First-principles data

[PBEsol] CdIr2Nd (Pmma): density = 13.09 g/cm³, mean distance to the nearest neighbour = 2.743 Å, lattice constant a = 5.265 Å, lattice constant b = 4.328 Å, lattice constant c = 7.137 Å, mean distance from the Ir site to its first shell of neighbours = 2.783 Å